Calculated properties

Q: What does B3PW91 give for NbAlTe4 [I222] (sheared by +4.5% between the [010] and [001] axes)?
A: The computed smallest direct gap is 1.584 eV.

Q: What does vdW-DF-C09 give for SrAuAs [P63/mmc] (+3% biaxial strain in the (10-10) plane, other dimensions held) (remark: without LO-TO splitting)?
A: The top optical phonon is 159 cm-1.

Q: What does PBE give for ZrSiC2 [P63mc] (biaxial ε∥ = +0.75%, (0001) plane)?
A: The volume is 14 Å³/atom.

Task: estimate the rigid-ion Morse (force field) result for MnMg3O4 [C2/m] (+1.5% uniaxial strain parallel to [001]).
Answer: volume 10 Å³/atom